DFT results

Task: estimate the GGA-PBEsol result for Sr2SnBi2 [Immm].
Answer: density ρ 7.05 g/cm^3, ΔE vs. competing phases 29 meV atom⁻¹ and density of states at the Fermi level 0.42 per eV per atom

Q: What does r²SCAN give for hafnium disulphide [No. 164]?
A: The density ρ is 5.70 g/cm^3, the ΔE vs. competing phases is -96 meV atom⁻¹ and the E_coh is 5.89 eV/atom.
Measurements on HfS2 (P-3m1) find a density of 6.03 g/cm³.

Task: estimate the r²SCAN result for Cu8Mg3Li [No. 160].
Answer: density ρ 5.87 g/cm^3, ΔE vs. competing phases 1 meV atom⁻¹, E_coh 3.26 eV/atom and density of states at the Fermi level 0.30 per eV per atom

Task: estimate the r2SCAN+rVV10 result for Mg2CdZn2S5 [Imm2].
Answer: density ρ 3.47 g/cm^3, ΔE vs. competing phases 35 meV atom⁻¹ and E_coh 3.55 eV/atom

Task: estimate the r²SCAN result for ordered Hf0.25Zr0.75O2 [No. 121].
Answer: density ρ 7.14 g/cm^3, ΔE vs. competing phases 32 meV atom⁻¹ and E_coh 7.57 eV/atom

Q: What does r2SCAN+rVV10 give for Tl5Dy4 [No. 193]?
A: The density ρ is 11.60 g/cm^3 and the density of states at the Fermi level is 0.54 per eV per atom.

Q: What does r²SCAN give for Ag2MgSiSe4 [Pc]?
A: The density ρ is 4.82 g/cm^3, the ΔE vs. competing phases is 14 meV atom⁻¹ and the E_coh is 3.41 eV/atom.

Q: What does r²SCAN give for C54 TiGe2 [Fddd]?
A: The density ρ is 6.75 g/cm^3, the ΔE vs. competing phases is 48 meV atom⁻¹, the E_coh is 4.53 eV/atom and the density of states at the Fermi level is 0.33 per eV per atom.
Experimentally, it has a density of 6.69 g/cm³ (TiSi2 type, X-ray).